Computed values

| Crystal | Symmetry | Case | Functional | Result |
|---|---|---|---|---|
| Cl4Cs2F2Mn(100) surface | I4/mmm | 10.3 Å thick | HSE06 | largest spin moment on one atom 2.837 μB |
| IrCoCu2Al6 | P3m1 | Ni substituting for Cu (next to 8 Al and 3 Co), 12.5% Ni | r²SCAN | density of states within about 0.4 eV of the Fermi level 0.290 states/eV per atom |